Crystal	System	Method	Remark	Result
gaseous GeH2Cl2	name: dichlorogermane	G0W0@ωB97X-D3(BJ)//ωB97X-D3(BJ)	not checked against measurements	binding energy of occupied level 7 (counted from the highest, with levels of like energy grouped) 24.9 eV; binding energy of occupied level 8 (counted from the highest, with levels of like energy grouped) 25.8 eV
gaseous Fe(CO)	name: carbonyliron	G0W0@ωB97X-D3(BJ)//ωB97X-D3(BJ)	not checked against measurements; a ground state's spin is unsure	binding energy of occupied level 7 (counted from the highest, with levels of like energy grouped) 15.7 eV; binding energy of occupied level 8 (counted from the highest, with levels of like energy grouped) 16.1 eV; binding energy of occupied level 9 (counted from the highest, with levels of like energy grouped) 19.2 eV; binding energy of occupied level 10 (counted from the highest, with levels of like energy grouped) 35.1 eV
gaseous IrHCl	name: chlorohydridoiridium	G0W0@ωB97X-D3(BJ)//ωB97X-D3(BJ)	not checked against measurements	binding energy of occupied level 7 (counted from the highest, with levels of like energy grouped) 12.2 eV; binding energy of occupied level 8 (counted from the highest, with levels of like energy grouped) 13.2 eV; binding energy of occupied level 9 (counted from the highest, with levels of like energy grouped) 13.4 eV; binding energy of occupied level 10 (counted from the highest, with levels of like energy grouped) 13.6 eV; binding energy of occupied level 11 (counted from the highest, with levels of like energy grouped) 24.3 eV
gaseous SiH2(NHMe2)	name: (dimethylamine)dihydridosilicon	G0W0@ωB97X-D3(BJ)//ωB97X-D3(BJ)	-	binding energy of occupied level 7 (counted from the highest, with levels of like energy grouped) 16.5 eV; binding energy of occupied level 8 (counted from the highest, with levels of like energy grouped) 17.7 eV; binding energy of occupied level 9 (counted from the highest, with levels of like energy grouped) 18.3 eV
gaseous Ti(NHMe)4	name: tetrakis(methylamido)titanium	G0W0@ωB97X-D3(BJ)//ωB97X-D3(BJ)	not checked against measurements	binding energy of occupied level 7 (counted from the highest, with levels of like energy grouped) 14.4 eV; binding energy of occupied level 8 (counted from the highest, with levels of like energy grouped) 15.5 eV; binding energy of occupied level 9 (counted from the highest, with levels of like energy grouped) 15.7 eV; binding energy of occupied level 10 (counted from the highest, with levels of like energy grouped) 21.0 eV; binding energy of occupied level 11 (counted from the highest, with levels of like energy grouped) 26.1 eV
gaseous VS2	name: vanadium disulfide	G0W0@ωB97X-D3(BJ)//ωB97X-D3(BJ)	not checked against measurements	binding energy of occupied level 7 (counted from the highest, with levels of like energy grouped) 10.2 eV; binding energy of occupied level 8 (counted from the highest, with levels of like energy grouped) 10.4 eV; binding energy of occupied level 9 (counted from the highest, with levels of like energy grouped) 10.6 eV; binding energy of occupied level 10 (counted from the highest, with levels of like energy grouped) 10.6 eV; binding energy of occupied level 11 (counted from the highest, with levels of like energy grouped) 10.9 eV; binding energy of occupied level 12 (counted from the highest, with levels of like energy grouped) 11.0 eV
gaseous PdF(acac)	name: (acetylacetonato)fluoropalladium	G0W0@ωB97X-D3(BJ)//ωB97X-D3(BJ)	not checked against measurements	binding energy of occupied level 7 (counted from the highest, with levels of like energy grouped) 11.9 eV; binding energy of occupied level 8 (counted from the highest, with levels of like energy grouped) 12.7 eV; binding energy of occupied level 9 (counted from the highest, with levels of like energy grouped) 13.5 eV; binding energy of occupied level 10 (counted from the highest, with levels of like energy grouped) 13.6 eV; binding energy of occupied level 11 (counted from the highest, with levels of like energy grouped) 13.9 eV; binding energy of occupied level 12 (counted from the highest, with levels of like energy grouped) 14.4 eV
gaseous PO(OH)2	name: dihydroxooxophosphorus	G0W0@ωB97X-D3(BJ)//ωB97X-D3(BJ)	not checked against measurements	binding energy of occupied level 7 (counted from the highest, with levels of like energy grouped) 15.3 eV; binding energy of occupied level 8 (counted from the highest, with levels of like energy grouped) 15.9 eV; binding energy of occupied level 9 (counted from the highest, with levels of like energy grouped) 16.9 eV; binding energy of occupied level 10 (counted from the highest, with levels of like energy grouped) 17.4 eV; binding energy of occupied level 11 (counted from the highest, with levels of like energy grouped) 18.4 eV; binding energy of occupied level 12 (counted from the highest, with levels of like energy grouped) 21.8 eV